Calculated properties

| formula | symmetry | case | functional | remark | result |
|---|---|---|---|---|---|
| intermetallic MgIr$_{2}$ZnGa$_{2}$ | #164 | - | PBEsol | - | ρλ product along [001] 17.32 10⁻¹⁶ Ω m² |
| intermetallic ZnCo$_{3}$Al$_{2}$ | #123 | - | r2SCAN | - | ρλ product along [001] 20.93 10⁻¹⁶ Ω m² |
| intermetallic RhPt | #123 | - | rVV10 | - | ρλ product along [001] 3.280 10⁻¹⁶ Ω m² |
| BaSr2AlO | P4/mmm | on the lattice of BaSr2InO | PBEsol | - | ρλ product along [001] 27.09 10⁻¹⁶ Ω m² |
| intermetallic BaAuZnGa$_{2}$ | #119 | - | r2SCAN | - | ρλ product along [001] 18.14 10⁻¹⁶ Ω m² |
| ordered Ca$_{2}$Sb$_{0.5}$As$_{0.5}$ | #123 | - | r2SCAN | - | ρλ product along [001] 26.28 10⁻¹⁶ Ω m² |
| ScHfTi2P2 | I4mm | - | r2SCAN | - | ρλ product along [001] 31.11 10⁻¹⁶ Ω m² |
| intermetallic LaScIn | #129 | - | r2SCAN | - | ρλ product along [001] 12.15 10⁻¹⁶ Ω m² |
| intermetallic CoAuIn$_{3}$ | #156 | at 9 gigapascals | r2SCAN | - | ρλ product along [001] 30.79 10⁻¹⁶ Ω m² |
| intermetallic Sr$_{2}$AgAl | #123 | - | r2SCAN | - | ρλ product along [001] 17.00 10⁻¹⁶ Ω m² |
| intermetallic La$_{4}$AuGa | #123 | - | r2SCAN | - | ρλ product along [001] 21.56 10⁻¹⁶ Ω m² |
| intermetallic LaInAl$_{3}$ | #107 | - | PBEsol | - | ρλ product along [001] 11.23 10⁻¹⁶ Ω m² |
| intermetallic Ti$_{2}$WRh$_{3}$ | #123 | - | r2SCAN | - | ρλ product along [001] 7.782 10⁻¹⁶ Ω m² |
| hafnium palladium silver silicide (HfPdAgSi$_{2}$) | #119 | in the HfPdCuSi$_{2}$ lattice | r2SCAN | - | ρλ product along [001] 13.44 10⁻¹⁶ Ω m² |
| lanthanum platinum copper silicide (LaPt$_{2}$CuSi$_{2}$) | #164 | in the LaPt$_{2}$PdSi$_{2}$ lattice | r2SCAN | - | ρλ product along [001] 21.36 10⁻¹⁶ Ω m² |
| potassium rhodium phosphide (KRh$_{2}$P$_{2}$) | #139 | - | r2SCAN | - | ρλ product along [001] 329.1 10⁻¹⁶ Ω m² |
| intermetallic Zr$_{4}$RuRh | #123 | - | r2SCAN | - | ρλ product along [001] 27.44 10⁻¹⁶ Ω m² |
| Hf$_{2}$CS | #160 | - | PBEsol | - | ρλ product along [001] 127.0 10⁻¹⁶ Ω m²; Poisson's ratio (Hill) 0.208; v$_{L}$ (polycrystal) 5.699 km s⁻¹; aggregate shear-wave velocity V$_{S}$ 3.459 km s⁻¹; elastic Debye temperature θ$_{D}$ 467.1 K |
| hafnium palladium nickel germanide (HfPdNi$_{2}$Ge$_{2}$) | #99 | - | PBEsol | - | ρλ product along [001] 15.73 10⁻¹⁶ Ω m²; Poisson's ratio (Hill) 0.406; v$_{L}$ (polycrystal) 4.449 km s⁻¹; aggregate shear-wave velocity V$_{S}$ 1.769 km s⁻¹; elastic Debye temperature θ$_{D}$ 245.4 K |
| titanium niobium phosphide (TiNbP$_{2}$) | #164 | in the TiWP$_{2}$ lattice | r2SCAN | - | ρλ product along [001] 12.16 10⁻¹⁶ Ω m² |
| strontium gallium gold nitride (Sr$_{2}$GaAuN) | #123 | - | r2SCAN | - | ρλ product along [001] 18.93 10⁻¹⁶ Ω m² |
| intermetallic ZnTi$_{5}$ | #187 | - | PBEsol | doubtful | ρλ product along [001] 25.48 10⁻¹⁶ Ω m² |
| intermetallic Mg$_{3}$PtZn$_{2}$ | #123 | in the Mg$_{3}$PtAu$_{2}$ lattice | PBEsol | - | ρλ product along [001] 10.44 10⁻¹⁶ Ω m² |
| TaVB4 | P6/mmm | 1 + 1 superlattice | BEEF-vdW | - | ρλ product along [001] 8.013 10⁻¹⁶ Ω m² |